Calculated properties

Calculations on Cu replacing Ta (Cu_Ta) in rock-salt TaC in No. 225 with PBEsol (remark: not checked against measurements) yield a relaxation volume of -0.6 Å³, a slope of the formation energy with tensile biaxial strain in the (001) plane of 23 meV/% and a slope of the formation energy with tensile strain under uniaxial stress along [100] of 10 meV/%.
Calculations on F on O's site next to N on O's site in ZrSiO4 in I41/amd (in its lowest form at each charge) with HSE06 (remark: not checked against measurements) yield a relaxation volume (charge +1, Fermi level at the valence band top) of 3.9 Å³ and a relaxation volume (charge +1, Fermi level at the conduction band bottom) of 8.3 Å³.
Calculations on the S-Al pair (S_O–Al_Si) in α-quartz SiO2 in No. 154 (most stable geometry for each charge state) with r²SCAN (remark: not checked against measurements) yield a relaxation volume (charge 0) of 21.8 Å³.
With r²SCAN, we obtain for the Ti-F pair (Ti_Zr–F_O) in monoclinic ZrO2 (most stable geometry for each charge state) (remark: not checked against measurements) a relaxation volume (charge -1, Fermi level at the valence band top) of 0.6 Å³ and a relaxation volume (charge -1, Fermi level at the conduction band bottom) of 0.5 Å³.
Calculations on O_Si at the (4,4) quadruple Shockley stacking fault (4SSF) on (0001) in SiC in No. 186 (4H stacking, Zhdanov indices ordered towards the Si face, total charge 0 e) with r2SCAN (VASP) yield a relaxation volume (far from the fault) of -0.1 Å³.
With r²SCAN, we obtain for helium trapped by the silicon vacancy in TiSi in No. 62 (He in 3-fold Ti coordination) (remark: rough, from a coarse k-mesh) a relaxation volume of -0.7 Å³.
With r²SCAN, we obtain for S trapped at a vacancy of C in TiC in Fm-3m (S next to 6 Ti) (remark: rough, from a coarse k-mesh) a relaxation volume of 8.7 Å³.
Calculations on the vacancy-Ti pair (V_Mg–Ti_Mg) in rock-salt MgO (most stable geometry for each charge state) with HSE06 (remark: not checked against measurements) yield a relaxation volume (charge 0) of 0.9 Å³, a slope of the formation energy with tensile biaxial strain in the (001) plane (charge 0, minimum over orientations) of -23 meV/%, a slope of the formation energy with tensile biaxial strain in the (001) plane (charge 0, maximum over orientations) of 9 meV/%, a slope of the formation energy with tensile strain under uniaxial stress along [110] (charge 0, minimum over orientations) of -11 meV/% and a slope of the formation energy with tensile strain under uniaxial stress along [110] (charge 0, maximum over orientations) of 13 meV/%.